Within HSE06-D3(BJ)//r2SCAN+rVV10, the reaction O-Al(iBu)2* + NH3 → O-Al(iBu)(NH2)* + isobutane (co-reactant's ligand exchange; following O-H* + Al(iBu)3 → O-Al(iBu)2* + isobutane; the grafted Al is bonded to one O and one OH of the surface) on α-cristobalite SiO2(101) at a hydroxyl coverage of 4.9 nm⁻² (one OH per silanol Si) (1.63 nm² cell) is found to have a vacuum-referenced LUMO level of the slab after the step and desorption of any gaseous product of -1.19 eV.
The etch step (*Ge)GeH(OH)2 + H2O(g) → *GeH + GeH(OH)3(g) (H2O breaking the last Ge-Ge back bond) on Ge(111) surface with each topmost Ge atom bonded to one H atom (1.25 nm² cell) was studied in r2SCAN+rVV10 (remark: its k-points omit Γ, so the gap may be too wide), where its vacuum-referenced energy of the slab's lowest unoccupied state after reaction and desorption of any volatile product equals -3.20 eV.